With r2SCAN+U, we obtain for Ba2Mn2O5 (Pbam) an atomic volume of 14 Å³/atom.